[LAK on r²SCAN geometries] Ga-Zn-O in the amorphous phase (Ga:Zn at. ratio 5:1), O atom (neighbours Ga at 1.81 Å (which has 4 O), Ga at 1.82 Å (4 O); 2.23 Å from the defect) at an O vacancy (charge +1; the missing O was bonded to 3 Ga; nearest metals Ga at 1.8 Å, Ga at 1.9 Å, Ga at 2.9 Å, Zn at 3.7 Å and Ga at 3.7 Å) (remark: a learned potential made the glass; this form is never the stable one in HSE06): s contribution to the local spin moment in the PAW sphere = 0.014 electrons, spin-up minus spin-down p occupancy of the atom's PAW sphere = 0.045 electrons
[r²SCAN] low-density amorphous structure of InGaZnO4 at 5.53 grams per cubic centimetre, In atom (neighbours O at 2.15, 2.15, 2.18, 2.22, 2.30 and 2.45 Å; H at 2.15 Å; nearest metal Zn at 2.93 Å; 2.15 Å from the defect) at interstitial H (charge 0; as H on metal; nearest metals Zn at 1.8 Å, In at 2.2 Å, In at 3.0 Å, Zn at 3.1 Å and Zn at 3.3 Å) (remark: a learned potential made the glass; the structure isn't a minimum in HSE06; this form is never the stable one in HSE06): s contribution to the local spin moment in the PAW sphere = -0.006 electrons, spin-up minus spin-down p occupancy of the atom's PAW sphere = -0.001 electrons, net spin of d character in the atom's projector augmented-wave sphere = 0.007 electrons
[LAK on r²SCAN geometries] amorphous phase of In-Ga-Zn-O with 1:3:2 cation stoichiometry, O atom (neighbours Ga at 1.86 Å (which has 3 O), Ga at 1.92 Å (4 O), In at 2.19 Å (5 O); H at 2.24 Å; 1.88 Å from the defect) at an O vacancy holding one H (charge 0; as H on metal; the missing O was bonded to 3 Ga; nearest metals Ga at 1.9 Å, Ga at 1.9 Å, Ga at 2.5 Å, Ga at 3.3 Å and Ga at 3.3 Å) (remark: a learned potential made the glass; this form is never the stable one in HSE06): s contribution to the local spin moment in the PAW sphere = 0.008 electrons, spin-up minus spin-down p occupancy of the atom's PAW sphere = 0.061 electrons
[HSE06 on r²SCAN geometries] Ga-Zn-O in the amorphous phase (Ga:Zn at. ratio 1:2), Ga atom (neighbours O at 1.83, 1.91 and 1.93 Å; nearest metal Ga at 3.02 Å; 2.03 Å from the defect) with the most spin in its sphere at an O vacancy holding one H (charge 0; as H on metal; the missing O was bonded to 1 Ga and 3 Zn; nearest metals Ga at 2.0 Å, Zn at 2.0 Å, Zn at 2.3 Å, Zn at 2.6 Å and Ga at 3.5 Å) (remark: a learned potential made the glass; this form is never the stable one in HSE06): s contribution to the local spin moment in the PAW sphere = 0.165 electrons, spin-up minus spin-down p occupancy of the atom's PAW sphere = 0.114 electrons, net spin of d character in the atom's projector augmented-wave sphere = 0.007 electrons
[LAK on r²SCAN geometries] amorphous Ga-Zn oxide (Ga:Zn = 1:1), Ga atom (neighbours O at 1.78, 1.83, 1.84 and 1.87 Å; nearest metal Ga at 3.00 Å; 4.94 Å from the defect) at an O vacancy holding one H (charge 0; as H on metal; the missing O was bonded to 2 Ga and 2 Zn; nearest metals Zn at 1.9 Å, Ga at 2.1 Å, Ga at 2.1 Å, Zn at 2.3 Å and Zn at 3.2 Å) (remark: a learned potential made the glass; this form is never the stable one in HSE06): s contribution to the local spin moment in the PAW sphere = -0.002 electrons, spin-up minus spin-down p occupancy of the atom's PAW sphere = -0.003 electrons, net spin of d character in the atom's projector augmented-wave sphere = 0.000 electrons
[HSE06 on r²SCAN geometries] amorphous-phase Ga2O3, O atom (neighbours Ga at 1.83 Å (which has 3 O), Ga at 1.89 Å (3 O), Ga at 2.01 Å (6 O); 2.16 Å from the defect) at an O vacancy holding one H (charge 0; as H on metal; the missing O was bonded to 3 Ga; nearest metals Ga at 1.4 Å, Ga at 1.8 Å, Ga at 2.6 Å, Ga at 3.4 Å and Ga at 3.5 Å) (remark: a learned potential made the glass; this form is never the stable one in HSE06): s contribution to the local spin moment in the PAW sphere = 0.005 electrons, spin-up minus spin-down p occupancy of the atom's PAW sphere = 0.065 electrons
[r²SCAN] amorphous phase of In-Ga-Zn-O with 1:2:1 cation stoichiometry, O atom (neighbours Ga at 1.81 Å (which has 3 O), In at 2.07 Å (5 O), Zn at 2.07 Å (4 O); 4.4 Å from the defect) at an O vacancy holding one H (charge 0; as H on metal; the missing O was bonded to 1 In, 1 Ga and 1 Zn; nearest metals Ga at 1.8 Å, In at 2.1 Å, Zn at 2.5 Å, Ga at 2.9 Å and Zn at 3.1 Å) (remark: a learned potential made the glass; it may ionize in a larger cell; this form is never the stable one in HSE06): s contribution to the local spin moment in the PAW sphere = 0.004 electrons, spin-up minus spin-down p occupancy of the atom's PAW sphere = 0.049 electrons
[r²SCAN] In-Zn-O in the amorphous phase (In:Zn at. ratio 1:2), In atom (neighbours O at 2.11, 2.14, 2.14, 2.17 and 2.27 Å; H at 2.18 Å; nearest metal Zn at 3.03 Å; 2.18 Å from the defect) at interstitial H (charge 0; as H on metal; nearest metals Zn at 1.7 Å, In at 2.2 Å, Zn at 2.3 Å, Zn at 2.7 Å and In at 3.2 Å) (remark: a learned potential made the glass; the structure isn't a minimum in HSE06; this form is never the stable one in HSE06): s contribution to the local spin moment in the PAW sphere = -0.006 electrons, spin-up minus spin-down p occupancy of the atom's PAW sphere = -0.005 electrons, net spin of d character in the atom's projector augmented-wave sphere = 0.006 electrons
[LAK on r²SCAN geometries] Ga-Zn-O in the amorphous phase (Ga:Zn at. ratio 2:1), Zn atom (neighbours O at 1.96, 1.99, 2.00, 2.08 and 2.19 Å; nearest metal Ga at 2.79 Å; 4.41 Å from the defect) at interstitial H (charge 0; as H on metal; nearest metals Zn at 1.7 Å, Zn at 1.8 Å, Zn at 2.1 Å, Ga at 3.3 Å and Ga at 3.5 Å) (remark: a learned potential made the glass; this form is never the stable one in HSE06): s contribution to the local spin moment in the PAW sphere = -0.005 electrons, spin-up minus spin-down p occupancy of the atom's PAW sphere = -0.005 electrons, net spin of d character in the atom's projector augmented-wave sphere = 0.051 electrons
[LAK on r²SCAN geometries] amorphous phase of In-Ga-Zn-O with 3:2:1 cation stoichiometry, In atom (neighbours O at 2.10, 2.11, 2.16, 2.17 and 2.21 Å; nearest metal Zn at 3.37 Å; 5.11 Å from the defect) at an O vacancy (charge +1; the missing O was bonded to 3 In; nearest metals In at 2.1 Å, In at 2.2 Å, In at 2.3 Å, Ga at 3.0 Å and Ga at 3.4 Å) (remark: a learned potential made the glass; it may ionize in a larger cell; this form is never the stable one in HSE06): s contribution to the local spin moment in the PAW sphere = 0.003 electrons, spin-up minus spin-down p occupancy of the atom's PAW sphere = 0.001 electrons, net spin of d character in the atom's projector augmented-wave sphere = 0.000 electrons
[r²SCAN] amorphous phase of In-Ga-Zn-O with 3:1:2 cation stoichiometry, In atom (neighbours O at 2.09, 2.10, 2.13, 2.14 and 2.16 Å; nearest metal Zn at 3.28 Å; 5.2 Å from the defect) at an O vacancy (charge +1; the missing O was bonded to 1 In, 1 Ga and 2 Zn; nearest metals Ga at 2.0 Å, Zn at 2.1 Å, Zn at 2.3 Å, In at 2.6 Å and Ga at 3.3 Å) (remark: a learned potential made the glass; this form is never the stable one in HSE06): s contribution to the local spin moment in the PAW sphere = 0.002 electrons, spin-up minus spin-down p occupancy of the atom's PAW sphere = 0.001 electrons, net spin of d character in the atom's projector augmented-wave sphere = 0.001 electrons
[HSE06 on r²SCAN geometries] amorphous phase of In-Ga-Zn-O with 1:1:2 cation stoichiometry, In atom (neighbours O at 2.08, 2.14, 2.23, 2.26, 2.27 and 2.36 Å; nearest metal Zn at 2.99 Å; 5.22 Å from the defect) at an O vacancy holding one H (charge 0; as H on metal; the missing O was bonded to 1 Ga and 2 Zn; nearest metals Ga at 1.8 Å, Zn at 2.1 Å, Zn at 2.7 Å, Zn at 2.8 Å and Zn at 3.7 Å) (remark: a learned potential made the glass; it may ionize in a larger cell; this form is never the stable one in HSE06): s contribution to the local spin moment in the PAW sphere = 0.004 electrons, spin-up minus spin-down p occupancy of the atom's PAW sphere = 0.001 electrons, net spin of d character in the atom's projector augmented-wave sphere = 0.001 electrons
[LAK on r²SCAN geometries] amorphous In-Ga-Zn oxide (In:Ga:Zn = 1:4:1), O atom (neighbours Ga at 1.78 Å (which has 3 O), Ga at 1.90 Å (5 O), In at 2.20 Å (5 O); 2.95 Å from the defect) at an O vacancy (charge +1; the missing O was bonded to 1 In and 2 Ga; nearest metals Ga at 1.5 Å, Ga at 1.8 Å, In at 2.2 Å, Ga at 3.4 Å and In at 3.4 Å) (remark: a learned potential made the glass; this form is never the stable one in HSE06): s contribution to the local spin moment in the PAW sphere = 0.004 electrons, spin-up minus spin-down p occupancy of the atom's PAW sphere = 0.076 electrons